Task: estimate the r2SCAN result for hcp elemental magnesium [P63/mmc] (+1% biaxial strain in the (0001) plane).
Answer: average electron speed at the Fermi level 10.39 10⁵ m/s